DFT results

[r2SCAN+U] CdCoF6 (R-3): magnetization M = 0.0 μB per atom
[r2SCAN] Co₂Ni (C2/m, monoclinic): magnetization M = 1.5 μB per atom
[r2SCAN+rVV10] rhenium pentafluoride (ReF₅) (C2/c, monoclinic): magnetization M = 0.0 μB per atom
[r2SCAN] ClCuNbO₃ (P1̄, triclinic): magnetization M = 0.0 μB per atom
[r2SCAN+U] AuMnO₃ (P2₁/m, monoclinic): magnetization M = 0.0 μB per atom
[r2SCAN+rVV10] La₅Ru₂Te₂ (Cmce, orthorhombic): magnetization M = 0.0 μB per atom
[r2SCAN] Pt₉ScV₂ (P4/mmm, tetragonal): magnetization M = 0.2 μB per atom
[r2SCAN] Ti3FeNi12 (P4/mmm): magnetization M = 0.0 μB per atom
[r2SCAN] ReRuV₂ (P4/mmm, tetragonal): magnetization M = 0.2 μB per atom
[r2SCAN+U] F₆InK₂Mo (Pmmn, orthorhombic): magnetization M = 0.3 μB per atom
[r2SCAN+U] NaLi3Fe2Ti2(PO4)6 (R3): magnetization M = 0.0 μB per atom
[r2SCAN+rVV10] BiSrY (I4/mmm, tetragonal): magnetization M = 0.2 μB per atom
[r2SCAN] europium(II) sulfate (EuSO₄) (Pnma, orthorhombic): magnetization M = 1.2 μB per atom
[r2SCAN] CoIrNiTa (Pmmm, orthorhombic): magnetization M = 0.2 μB per atom
[r2SCAN] Cr₄CuMnS₈ (F4̄3m, cubic): magnetization M = 1.1 μB per atom
[r2SCAN+U] Ca₂F₆Mn (P4₂/mnm, tetragonal): magnetization M = 0.6 μB per atom